* AgGaSeTe (space group Cc): DFT (PBEsol) ΘD (elastic) 196.8 K
* Zr2VMo (space group R-3m): DFT (r2SCAN) ΘD (elastic) 292.8 K
* Na4AuIBrCl (space group P2/m, #10): SevenNet-l3i5 (machine-learned potential) ΘD (elastic) 162.4 K
* Ag2Bi2O2SSe (space group P4mm, #99): rVV10 ΘD (elastic) 219.1 K